* vanadium disilicide (VSi2) [P6222, No. 180], Br trapped at a vacancy of Si: RPBE on rescaled r²SCAN geometries (remark: not checked against measurements; the lowest interstitial has a host atom off its site, which may take a high barrier to reach; in the undisturbed crystal it would dissolve less, bind to vacancies much more strongly and perhaps move faster) log10 of the vacancies per host atom needed to trap half of the Br (100 °C) -84.5, log10 of the vacancies per host atom needed to trap half of the Br (400 °C) -46.8, log10 of the vacancies per host atom needed to trap half of the Br (800 °C) -29.2
* dinickel silicide (Ni2Si) [Pnma, No. 62], Br trapped at a vacancy of Ni, most stable of the nonequivalent Ni vacancy sites: r²SCAN+rVV10 on rescaled r²SCAN geometries (remark: not checked against measurements; the whole cell distorts with the interstitial, so it may depend much on the cell's size; the small cell strains the interstitial, raising its energy; includes the vacancy's move to another kind of site) log10 of the vacancies per host atom needed to trap half of the Br (100 °C) -42.1, log10 of the vacancies per host atom needed to trap half of the Br (400 °C) -23.3, log10 of the vacancies per host atom needed to trap half of the Br (800 °C) -14.6